Calculated properties

PbB2O3F2 [P31m], element: B, hole: whole; r2SCAN; E(first peak) − E(first inflection) 2.1 eV
NH4Cl [R3m]; r2SCAN; E(first peak) − E(first inflection) 1.2 eV
beta-vanadyl phosphate, element: O, hole: whole; r2SCAN; E(first peak) − E(first inflection) 0.4 eV
KBa2CrO4(PO4) [R3m], element: O, hole: whole; r2SCAN; E(first peak) − E(first inflection) 0.3 eV
Cs2(NO3)Br [Imm2], element: N, hole: whole; r2SCAN; E(first peak) − E(first inflection) 0.4 eV
Cu3VO4 [I-42m], element: O, hole: whole; r2SCAN; E(first peak) − E(first inflection) 0.5 eV
BaSO4 [Pnma], element: O, hole: whole; r2SCAN; E(first peak) − E(first inflection) 1.9 eV